{"compound": "W", "space_group": "Im-3m", "system": "interstitial P, most stable site, P next to 6 W, P taken from P2 gas", "method": "RPBE on rescaled r2SCAN geometries", "remark": "not checked against measurements", "heat of solution without zero-point correction [eV]": 4.79, "zero-point-corrected dissolution energy (zero-point term from r²SCAN) [eV]": 4.86}
{"compound": "a-InGaZnO (In:Ga:Zn = 1:2:1)", "system": "O atom (bonded to 2 In, 1 Ga and 1 Zn; 3.20 Å from the defect) at an O vacancy holding one H (charge -1; as H on metal; the missing O was bonded to 2 In and 1 Ga; nearest metals Ga at 1.6 Å, In at 1.9 Å, In at 2.3 Å, In at 3.2 Å and Zn at 3.3 Å)", "method": "HSE06 on r2SCAN geometries", "remark": "such values missed their lab check; a learned potential made the glass; metals trap two of the electrons, and in HSE06 such forms are almost never as stable as charge +1", "¹⁷O quadrupole coupling constant (C_Q) [MHz]": 3.55}
{"compound": "star-C4 adsorbed on Ir(211)", "system": "star-C4: three bare carbon atoms around a fourth", "method": "rev-vdW-DF2", "remark": "the surface itself rearranges", "net atoms-in-molecules (AIM) charge of the adsorbate [e]": -0.94, "ΔΦ upon adsorption (1 adsorbate per 1.09 nm²) [eV]": 0.03, "maximum harmonic vibrational wavenumber of the adsorbate [1/cm]": 1199}
{"compound": "amorphous indium-zinc oxide (5:1 In:Zn)", "system": "In atom (bonded to 5 O at 2.04 to 2.35 Å), defect-free quenched configuration #2", "method": "HSE06 on r2SCAN geometries", "remark": "such values missed their lab check, which had only other elements; a learned potential made the glass", "nuclear quadrupole interaction constant C_Q(¹¹⁵In) [MHz]": 282}
{"compound": "Si2Cl6 adsorbed on Si-terminated tetragonal MoSi2(112) precovered with 9.7 O per nm²", "system": "1.24 nm² cell", "method": "optB88-vdW//rev-vdW-DF2", "remark": "the same calculation in rev-vdW-DF2 missed its lab check on clean surfaces; the surface itself rearranges; the layer rearranges into a lower form than its reference; the search may have missed a lower arrangement of the layer; may include a further rebuilding of the surface", "adsorption energy (negative values indicate binding) [eV]": -0.89, "E_ads − E_ads(clean surface), positive if weaker [eV]": -0.16}
{"compound": "Si substituting for Al at the Σ3 (111)[1-10] symmetric tilt grain boundary in CsCl-type RuAl", "system": "1.62 solute atoms per nm²", "method": "r2SCAN + Landauer transport", "remark": "this method missed its lab check on pure metals' clean boundaries; the solute hardly binds there; the solute's site lies off the boundary plane; may not be converged", "excess specific resistance relative to the clean boundary [fΩ m²]": -0.060, "specific resistance (resistance × area) [fΩ m²]": 1.44, "mean electron reflectance [%]": 66.7, "specific Landauer conductance (per unit area) [×10¹⁵ S/m²]": 0.4619}
{"compound": "gas-phase reaction Ti(CF3)(NMe2)3 → Ti(CF3)(NMe2)2 + NMe2", "method": "PBE0-D3(BJ)", "remark": "not checked against measurements; a species has a lower, rearranged form", "bond dissociation enthalpy at 298 K [kJ/mol]": 339.5, "ΔS(298 K, 1 bar) for the reaction [J/(mol K)]": 227}
{"compound": "BN (boron nitride)", "space_group": "F-43m", "system": "nitrogen-site chlorine (Cl_N), +1 charge state with 1 unpaired e⁻", "method": "HSE06 (partly with r2SCAN force constants) + T-matrix", "remark": "not checked against measurements; the defect's scattering is probably a little low; a weak resonance can come from the cell's size; leaves out scattering by the defect's spin or reorientation", "resonance frequency for phonon scattering [THz]": 11}
{"compound": "gas-phase dissociation NbCl4(SMe)⁻ → NbCl4 + SMe⁻", "method": "ωB97M-V//ωB97X-D3(BJ)", "remark": "not checked against measurements", "E_diss at 0 K [eV]": 3.34}
{"compound": "Ru(0001)-p(2×2)-O (θ = 1/4, hcp sites)", "system": "N atom (bonded to 2 C and Ti, and to Ru of the surface; one of 2 alike) of intact adsorbed Ti(NMe2)4, adsorbate coverage of 0.99 per nm²", "method": "RPBE ΔSCF on r2SCAN+rVV10 geometries", "remark": "not checked against measurements", "N 1s BE shift vs. N bonded to 2 C and Ti in Ti(NMe2)4(g) (adsorbate-free surface WF added) [eV]": 0.32}
{"compound": "monoclinic (P21/c) ZrO2 with Mg on 3.12% of the cation sites and compensating vacancies on 1.56% of the O sites", "system": "stress-free, one quasi-random Zr31MgO63 cell", "method": "r2SCAN+rVV10", "monoclinic angle [degrees]": 99.3, "cell volume normalized per cation site [Å^3]": 35.05}
{"compound": "180° wall with an (100) wall plane in the polar o-phase (Pca2_1) of Hf0.5Zr0.5O2", "system": "with the tetragonal pattern kept and the polar layers in register, cations ordered in planes that alternate along c, at +1% biaxial strain across the polar axis", "method": "HSE06 on r2SCAN+rVV10 geometries", "remark": "not checked against measurements", "computed VBM–CBM gap (of a single domain, on the supercell's k-mesh) [eV]": 5.60, "computed VBM–CBM gap (with the walls, on the supercell's k-mesh) [eV]": 5.34, "valence band maximum referenced to the monodomain VBM [eV]": 0.16, "conduction band edge energy referenced to the single-domain conduction band edge [eV]": -0.10}
{"compound": "an O vacancy in amorphous Ga-Zn oxide (Ga:Zn = 2:1)", "system": "168-atom sample no. 4, Fermi level at the conduction band minimum, against ½O2", "method": "HISS", "remark": "a learned potential made the glass; not checked against measurements", "formation energy at the most stable site in charge state +2 [eV]": 4.66, "formation energy at the most stable site in charge state 0 [eV]": 3.30}
{"compound": "lanthanum-doped wurtzite Al0.67Sc0.33N (16.7% of cation sites)", "system": "(0001)-oriented film at -2% biaxial strain, single Al24Sc16La8N48 special quasirandom structure", "method": "DFT-PBEsol", "remark": "not checked against measurements", "piezoelectrically stiffened longitudinal sound velocity along the c axis [km/s]": 7.24}
{"compound": "potassium interstitial in amorphous ZrO2", "system": "charge state q = +1, lowest-energy site per supercell, averaged over supercells", "method": "DFT-r2SCAN", "remark": "a learned potential made the glass", "electrons lost by K according to Bader charge analysis [e]": 0.80, "total spin magnetic moment [Bohr magnetons]": 0}
{"compound": "thermal ALD of Rh on Rh(111) from Rh(C2H4)2(acac), then AlH3(N(CH3)3)", "system": "doses: 10 Pa for 2 s then 100 Pa for 10 s, with 5 s purges, acac: acetylacetonate", "method": "a mean-field microkinetic model on r2SCAN+rVV10//rev-vdW-DF2 (worse than guessing on published processes)", "remark": "this model missed its lab check; the model has no sink for the precursor's carbon, so any that stays limits growth; the slab's lower magnetic state isn't used; no growth of Rh, with solid C favoured; that may be false, as this functional puts deposition too far uphill; not yet steady", "net growth per cycle of rhodium at a deposition temperature of 100 °C [atoms/nm²]": 0.00}
{"compound": "bond scission of adsorbed SiH3SiH2SiH2 that gives SiH2SiH2* and SiH3* on the Si-terminated (10-12) surface of NbSi2", "method": "optB88-vdW//rev-vdW-DF2", "remark": "the same calculation in rev-vdW-DF2 missed its lab check", "activation energy from the adsorbed reactant [eV]": 0.40}
{"compound": "methylated amorphous SiO2 (a model of SiOCH), with 2.8 Si-CH3 and 1.4 OH per nm²", "system": "reaction O-H* + SiMe3(OMe) → O-SiMe3* + MeOH (SiMe3(OMe) = methoxytrimethylsilane), 1.45 nm² cell", "method": "r2SCAN+rVV10", "remark": "one patch of a glass that a learned potential made; the slab may have a lower form", "atoms-in-molecules (AIM) charge of the reacting H atom at the transition state [e]": 0.65, "atoms-in-molecules (AIM) charge of the reacting Si atom at the transition state [e]": 3.02}
{"compound": "gas-phase ion-pair formation e⁻ + ZrMe(OMe) → ZrMe⁺ + OCH3⁻ + e⁻", "method": "PBE0-D3(BJ)//ωB97X-D3(BJ)", "remark": "not checked against measurements; a ground state's spin is unsure", "0 K thermochemical threshold energy [eV]": 9.65}
{"compound": "hydroxylated monoclinic ZrO2(-111), with 4.5 bridging OH per nm²", "system": "reaction EtOH → OEt* + H* (by O-H scission; EtOH = ethanol), 1.33 nm² cell", "method": "r2SCAN+rVV10", "interatomic distance across the newly formed H–O bond in the relaxed product [Å]": 1.00, "interatomic distance across the newly formed O–Zr bond in the relaxed product [Å]": 2.05}
{"compound": "pristine am-InGaZnO4 surface", "system": "N atom (in C2H6N; bonded to 2 C, and to Ga of the surface) of reacted ZrCp(NMe2)3 (split into C9H17N2Zr (on O and Zn) and C2H6N (on Ga)), adsorbate coverage of 0.86 per nm²", "method": "r2SCAN ΔSCF on r2SCAN+rVV10 geometries", "remark": "not checked against measurements; one small patch, and a learned potential made the glass; other products may be lower", "N 1s binding energy shift with respect to N bound to 2 C and one Zr in gas-phase CpZr(NMe2)3 [eV]": 0.87, "initial-state part of the N 1s shift (relative to N bonded to 2 C and Zr in gaseous ZrCp(NMe2)3) [eV]": 1.70, "final-state (screening) part of the N 1s shift (relative to N bonded to 2 C and Zr in gaseous ZrCp(NMe2)3) [eV]": -0.83}
{"compound": "amorphous indium-gallium oxide (3:1 In:Ga)", "system": "O atom (bonded to 3 In; 2.65 Å from the defect) at an O vacancy (charge +2; the missing O was bonded to 3 In and 1 Ga; nearest metals Ga at 1.9 Å, In at 2.3 Å, In at 2.5 Å, In at 2.5 Å and In at 3.4 Å)", "method": "DFT-r2SCAN", "remark": "not checked against measurements; a learned potential made the glass; includes a lasting rearrangement of the glass; without the cell's charged background, about 0.2 eV higher per unit of positive charge; with the core hole its sign may differ", "initial-state chemical shift of the O 1s binding energy from its mean in the defect-free film [eV]": 0.01, "O 1s binding energy shift without final-state effects, relative to the same atom in the absence of the defect [eV]": 0.41}
{"compound": "short-circuited Mo(110)/Hf0.5Zr0.5O2(001)/Mo(110) capacitor with a polar Pca2_1 film", "system": "8 cation planes thick, ordered alloy, bcc Mo strained to fit the film, abrupt single-domain model, polarization counted from cubic fluorite, with 1/2 O removed and 1/2 F added for each outermost cation at its top interface, polarized away from the top interface, planes counted from the interface that the polarization points away from", "method": "r2SCAN+rVV10", "remark": "not checked against measurements", "out-of-plane polar displacement of cations relative to anions in cation layer 2 [Å]": 0.27, "out-of-plane polar displacement of cations relative to anions in cation layer 3 [Å]": 0.29, "out-of-plane polar displacement of cations relative to anions in cation layer 4 [Å]": 0.29, "out-of-plane polar displacement of cations relative to anions in cation layer 5 [Å]": 0.29, "out-of-plane polar displacement of cations relative to anions in cation layer 6 [Å]": 0.29, "out-of-plane polar displacement of cations relative to anions in cation layer 7 [Å]": 0.29}
{"compound": "gaseous Zn(CH2SiMe3)Cl", "system": "name: chloro(trimethylsilylmethyl)zinc", "method": "B2GP-PLYP-D3(BJ)//ωB97X-D3(BJ)", "vertical ionization energy [eV]": 9.88}
{"compound": "amorphous Ga2O3", "system": "O atom (bonded to 3 Ga; 2.43 Å from the defect) at interstitial H (charge -1; as H on metal; nearest metals Ga at 1.5 Å, Ga at 1.9 Å, Ga at 2.9 Å, Ga at 3.2 Å and Ga at 3.3 Å)", "method": "DFT-r2SCAN", "remark": "such values missed their lab check; a learned potential made the glass; usually not the lowest form at this charge", "¹⁷O quadrupole coupling constant (C_Q) [MHz]": 3.85, "EFG tensor asymmetry": 0.85}
{"compound": "Si (elemental silicon)", "space_group": "Fd-3m", "system": "ordered As-for-Si substitution (1 per 8 Si sites), neutral Si7As supercell, space group P-43m, (111)[11-2] shear, all other stress components relaxed", "method": "HSE06 on r2SCAN geometries", "remark": "on a coarse k-mesh that may miss the band edges", "energy gap Eg at the strain where the r2SCAN stress is largest (top of the filled states to bottom of the empty states, vanishing if the solute adds free electrons or holes) [eV]": 0.00}
{"compound": "Ga2 Li1 Pt1", "space_group": "Fm-3m", "system": "monocrystalline, zero surface specularity, mean over crystallographic orientations", "method": "r2SCAN + SOC + a Boltzmann size-effect model", "remark": "not checked against measurements; its bulk resistivity comes from a calculation that missed its lab check", "ρ_film (5 nm, 295 K) [μΩ-cm]": 23.7, "ρ_film (10 nm, 295 K) [μΩ-cm]": 18.0, "ρ_film (20 nm, 295 K) [μΩ-cm]": 15.0, "ρ_film (50 nm, 295 K) [μΩ-cm]": 13.3}
{"compound": "V_O defect in the interface region of a-Al2O3 on a-SiO2", "system": "within a-Al2O3, 0.5 Å beyond interface 2, first shell of 3 Al", "method": "DFT-r2SCAN", "remark": "one site in one model; includes a wider rearrangement of the stack; not converged with the cell's size; a lower structure may be missing; the same calculation in HSE06 missed its lab check", "Hubbard U of the defect level, U_eff, with q = +1 as the middle charge state [eV]": -0.99}
{"compound": "gas-phase reaction Al(N(CH3)2)F2 → AlF2 + N(CH3)2", "method": "a collision-limit estimate on ωB97M(2)//PBE0-D3(BJ) with Lindemann falloff", "remark": "not checked against measurements", "decadic logarithm of the maximum rate coefficient in s⁻¹ at 300 °C in 100 Pa of N2": -15.9}
{"compound": "bare wurtzite ZnO(10-10)", "system": "surface Zn atom (bonded to 3 O, and to N of the adsorbate; level with the adsorbate-free surface's top heavy atom; Zn-O 1.94 to 2.06 Å, Zn-adsorbate N 2.03 Å) beside the adsorbed product of the step Hf(NMe2)4 → Hf(NMe2)3* + NMe2*, coverage 0.75 per nm²", "method": "PBEsol ΔSCF on r2SCAN+rVV10 geometries", "remark": "its lab check passed, but had no case like this; its calibration, in a metal, may not carry over; the product may have lower forms", "Zn 2p3/2 XPS binding energy referred to the vacuum level of the surface before adsorption and calibrated to a single measured peak [eV]": 1026.49}
{"compound": "Pca2₁ HfO2 with 6.25% Al on cation sites, compensated by vacancies on 1.56% of O sites", "system": "Hf30Al2O63 SQS (one configuration), (001) film strained biaxially by 0%, collective polarization reversal, o-t-o path", "method": "DFT (LDA)", "remark": "the same calculation in r2SCAN+rVV10 missed its lab check; the tetragonal structure is distorted; real films switch at far lower fields", "Ec,int from the path's maximum slope, forward direction [MV/cm]": 12.4, "Ec,int from the path's maximum slope, backward direction [MV/cm]": 9.3}
{"compound": "atomic P adsorbed on Si-terminated IrSi(011) (axes b < a < c)", "method": "RPBE//rev-vdW-DF2", "remark": "the same calculation in rev-vdW-DF2 missed its lab check", "ΔE_form (ref. PH3(g) and H2(g)) [eV]": -0.48}